Calculated properties

formula & system & method & remark & result \\
\hline
a-In–Ga–Zn–O with cation ratio In:Ga:Zn = 2:1:3 & Zn atom (bonded to 4 O; 3.18 Å from the defect) at interstitial H (charge -1; as a hydroxyl; nearest metals Zn at 2.5 Å, Zn at 2.5 Å, In at 2.7 Å, Ga at 2.7 Å and Zn at 3.2 Å) & HSE06 on r2SCAN geometries & such values missed their lab check; a learned potential made the glass; it may ionize in a larger cell; metals trap two of the electrons, and in HSE06 such forms are almost never as stable as charge +1 & C_Q (e²qQ/h) of ⁶⁷Zn 23.4 MHz \\
gaseous La(NH2)(NEtMe)2 & name: amidobis(ethylmethylamido)lanthanum & B2GP-PLYP-D3(BJ)//ωB97X-D3(BJ) & not checked against measurements & vertical ionization energy 7.15 eV; adiabatic IE 6.48 eV; vertical first electron affinity 0.18 eV; EA_adiab 0.31 eV; E(neutral) − E(anion) at the anion's equilibrium geometry 0.45 eV \\
indium gallium oxide (amorphous, 1 In per 2 Ga) & Ga atom (bonded to 4 O at 1.83 to 1.89 Å), defect-free, quenched sample 4 & LAK on r2SCAN geometries & such values missed their lab check; a learned potential made the glass & ⁷¹Ga quadrupole coupling constant (C_Q) -18.7 MHz \\
cubic diamond (C) & substitutional cadmium, charge 0, spin 1, about C3v symmetry & HSE06 & such values missed their lab check; not corrected for spin contamination & spin-spin contribution to the zero-field splitting D 2331 MHz; spin-spin ZFS parameter abs(ESS) 0.00 MHz \\